Within SevenNet-0 (machine-learned potential), Ni2In5 [#12] is found to have a lowest optical phonon at the zone centre (negative if imaginary) of 12.86 cm⁻¹.
cubic NO2 [Im-3] was studied in rev-vdW-DF2, where its hole mass (harmonic mean over directions) equals 2.087 m_e, its shear modulus (Hill average) equals 7.55 GPa, its Young's modulus (Hill average) equals 18.46 GPa, its elastic constant C11 equals 25.80 GPa and its elastic constant C12 equals 3.76 GPa.
Within MACE-MPA-0 (machine-learned potential), U2N2S [P-3m1] is found to have a lowest optical phonon at the zone centre (negative if imaginary) of 95.83 cm⁻¹.
Within TM, Ge2Ga2Te5 [#164] is found to have a density of states within about 0.2 eV of the Fermi level of 0.347 states/eV per atom.
LiZr4TiGe4 [P4/m] was studied in GGA-PBEsol (remark: without LO-TO splitting), where its highest zone-center phonon frequency equals 377 cm-1.
Within GGA-PBEsol, Nb6MoRu [#139] (under +3.6% shear between [110] and [001]) is found to have a density of states within about 0.2 eV of the Fermi level of 0.639 states/eV per atom, an energy relative to the unstrained cell of 5.209 meV/atom and a shear stress of 2.830 GPa.
Within LDA, CrMn2 [#227] is found to have a density of states within about 0.2 eV of the Fermi level of 1.438 states/eV per atom.
Within HSE06+D3, SnPt2S4Se2 [#156] ((0001) biaxial strain, ε = +0.75%) is found to have a lattice constant a of 3.646 Å, a lattice constant c of 16.48 Å, a density of 6.958 g/cm³, a mean distance to the nearest neighbour of 2.473 Å, a shortest distance from Sn to its first shell of neighbours of 2.558 Å and a longest distance from Sn to its first shell of neighbours of 2.653 Å.
Within MACE-MPA-0+D3(BJ) (machine-learned potential), GeBiTe3 [#162] is found to have an elastic constant C44 of 17.26 GPa and a Poisson's ratio (Hill average) of 0.297.
Mg6LaSc [P4/mmm] was studied in PET-OMAD-S (machine-learned potential), where its shear modulus (Hill average) equals 19.85 GPa, its Young's modulus (Hill average) equals 50.61 GPa, its elastic constant C11 equals 77.52 GPa, its elastic constant C12 equals 3.88 GPa, its elastic constant C13 equals 31.63 GPa and its elastic constant C33 equals 47.66 GPa.
Within SCAN+rVV10, Mg2Sc6O [Fm-3m] (-4.5% biaxial strain in the (110) plane, other dimensions held) is found to have a density of states within about 0.2 eV of the Fermi level of 0.902 states/eV per atom, an energy relative to the unstrained cell of 50.43 meV/atom and a mean in-plane stress, positive in tension of -8.925 GPa.
Ga2TeSe [P-6m2] was studied in PBEsol+D3(BJ) (remark: doubtful: it includes the strain energy of another functional's geometry), where its formation energy equals -0.34 eV/atom.
BeLi2F4 [#121] was studied in GGA-PBEsol, where its calculated band gap equals 7.91 eV.
Within GGA-PBEsol, MnPt4Zn [#123] (remark: not the ground state) is found to have a net magnetic moment of 0.66 μB/atom.
Experimentally, Fe (Im-3m) has a saturation moment per atom of 2.219 μB (0 K). iron [#225] (tetrahedral spin order) was studied in AM05, where its net magnetic moment equals 0.00 μB/atom.
Hf2Ti2SnS10 [C2/m] (+1.6% biaxial strain in the (100) plane) was studied in r²SCAN+D3(BJ), where its longest distance from Ti to its first shell of neighbours equals 2.508 Å and its strain normal to the (100) plane equals -1.044 %.